compound  case  functional  Bader net atomic charge on the reacting Re atom, transition state [e]  Bader net atomic charge on the reacting F atom, transition state [e]
α-cristobalite SiO2(101) with 4.9 single silanols per nm²  reaction O-H* + ReF6 → O-ReF5* + HF (first ligand exchange), 1.63 nm² cell  r²SCAN+rVV10  3.21  -0.64